HSE06 ΔSCF on r²SCAN+rVV10 geometries predicts that a Ta atom (bonded to 5 Cl, and to O of the surface) of intact adsorbed TaCl5 on (0001) face of beta-Si3N4 bearing 6.0 OH and 6.0 NH species per square nanometre (at a coverage of 0.67/nm²) (remark: not checked against measurements; the surface is metastable, as it has a lower form; a bond of the surface opens; less sure, as electrons probably drifted into a level that the hole pulls down; less sure for a transition metal in a compound) has a ΔBE(Ta 4f7/2) vs. gas-phase TaCl5 (reference Ta bonded to 5 Cl) of -1.49 eV. RPBE ΔSCF on r²SCAN+rVV10 geometries gives a surface Ta atom (bonded to 5 N, and to N of the adsorbate; 0.5 Å below the adsorbate-free surface's top heavy atom; one of 3 alike) beside intact adsorbed benzotriazole on clean c-TaN(100) with a distorted structure (at a coverage of 0.65/nm²) (remark: its lab check passed, but had no case like this; the thin slab distorts; the surface is metastable, as it has a lower form; the slab is probably too thin, so it may be 0.4 eV off) an E_B(Ta 4f7/2) − E_B(substrate Ta 4f7/2) of -0.14 eV. r²SCAN ΔSCF on r²SCAN+rVV10 geometries gives a Ta atom (bonded to 5 N, and to 3 W of the surface) of intact adsorbed Ta(NMe2)5 on clean W(110) surface (at a coverage of 0.88/nm²) (remark: not checked against measurements; partly dissociated, with a bond stretched by over 18%; at best metastable, as a reacted form is lower; less sure for a transition metal in a compound) a core-level Ta 4f7/2 binding-energy shift (relative to Ta bonded to 5 N in gaseous Ta(NMe2)5, after adding the adsorbate-free surface's work function) of -0.56 eV, an initial-state part of the Ta 4f7/2 shift (relative to Ta bonded to 5 N in gaseous Ta(NMe2)5, after adding the adsorbate-free surface's work function) of 2.12 eV and a final-state (screening) part of the Ta 4f7/2 shift (relative to Ta bonded to 5 N in gaseous Ta(NMe2)5, after adding the adsorbate-free surface's work function) of -2.68 eV. HSE06 ΔSCF on r²SCAN+rVV10 geometries predicts that a surface Ta atom (bonded to 5 O, and to Cl of the adsorbate; 1.9 Å below the adsorbate-free surface's top heavy atom) beside reacted SiH2Cl2 (split into ClH2Si (on O) and Cl (on Ta)) on amorphous Ta2O5 with 4.7 OH per nm² (coverage 0.79 per nm²) (remark: its lab check passed, but had no case like this; one small patch, and a learned potential made the glass; the surface is metastable, as it has a lower form; other products may be lower; less sure for a transition metal in a compound) has an E_B(Ta 4f7/2) − E_B(substrate Ta 4f7/2) of -0.16 eV. r²SCAN ΔSCF on r²SCAN+rVV10 geometries gives a Ta atom (in a molecule with no bond to the surface; bonded to 5 N) of intact adsorbed Ta(NMe2)5 on hydroxylated α-Al2O3(0001) termination with 15.3 μ-OH/nm² (at a coverage of 0.73/nm²) (remark: not checked against measurements; less sure for a transition metal in a compound) a Ta 4f7/2 CLS relative to Ta with 5 N neighbors in gaseous Ta(N(CH3)2)5 of -0.65 eV, an initial-state part of the Ta 4f7/2 shift (relative to Ta bonded to 5 N in gaseous Ta(NMe2)5) of -0.04 eV and a final-state (screening) part of the Ta 4f7/2 shift (relative to Ta bonded to 5 N in gaseous Ta(NMe2)5) of -0.61 eV.